AgCuS6 (C2/m) was studied in rev-vdW-DF2, where its mean atomic volume equals 21.0 Å3/atom.
Within r²SCAN+SOC, Sn2BAs (Cmcm) is found to have a density of states N(E) averaged over approximately EF ± 0.2 eV of 0.410 states/eV per atom.
Within GW (G0W0 from HSE06), Ga2SbP (Pmc21) is found to have a calculated lowest direct bandgap of 1.110 eV.
Within AM05, ζ′-Au5Sn is found to have a density of states N(E) averaged over approximately EF ± 0.2 eV of 0.266 states/eV per atom.
HfTiMo2N2 (Pm) was studied in DFT (r2SCAN), where its density of states N(E) averaged over approximately EF ± 0.2 eV equals 0.425 states/eV per atom.
RbCeS2 (R-3m) was studied in DFT (r2SCAN), where its highest spin magnetic moment among all atomic sites equals 0.990 μ_B.
Within DFT (PBEsol), Mg2PbH6 (P-31m) is found to have a harmonic average of the effective mass of holes over crystal directions of 0.354 m_e, a Voigt–Reuss–Hill shear modulus of 19.89 GPa, a modulus of elasticity (Hill average) of 51.47 GPa, an elastic tensor component C11 of 76.32 GPa and an elastic tensor component C12 of 32.67 GPa.
Within PBEsol+DMFT, MoMnAs (P4/nmm) (uniaxial [100] strain of -3%) is found to have a largest paramagnetic-state d-shell local moment at long times of 2.962 μ_B and a max. instantaneous d moment of 3.266 μ_B.
Hf4FeIr3 (I4/mmm) was studied in rev-vdW-DF2 (remark: doubtful: it includes the strain energy of another functional's geometry), where its E_f equals -0.80 eV atom⁻¹.
MgZr4N5 (Immm) was studied in r²SCAN+SOC, where its mean atomic volume equals 11.8 Å3/atom.
Within DFT (r2SCAN), TiW2CrN4 (P3m1) (-1.2% biaxial strain parallel to (0001)) is found to have a density of states N(E) averaged over approximately EF ± 0.4 eV of 0.501 states/eV per atom, an energy difference ΔE with respect to the unstrained lattice of 6.973 meV per atom and a ⟨σ∥⟩ (tension positive) of -9.725 GPa.
Within DFT (PBEsol), MgO (Pm-3m) (at 12 GPa) is found to have a CBM effective mass of 0.31 m_e.
Within DFT (PBEsol), CrFeH (Pmma) is found to have a D_calc of 7.916 g/cm^3, a mean distance to the closest neighbouring atom of 1.804 Å, a lattice constant a of 4.077 Å, a b-axis length of 2.568 Å, a lattice parameter c of 4.362 Å and a mean bond length between the Cr site and its 4 nearest neighbours of 1.846 Å.
Within r²SCAN-L, YS2 (P21/c) is found to have a calculated bandgap of 0.63 eV.
ordered SnS0.5Se1.5 (Pmm2) was studied in r²SCAN+rVV10, where its mean atomic volume equals 26.2 Å3/atom.
HfGeN2O (Cc) (-1% biaxial strain parallel to (001)) was studied in hybrid DFT (HSE06), where its CBM effective mass equals 0.57 m_e.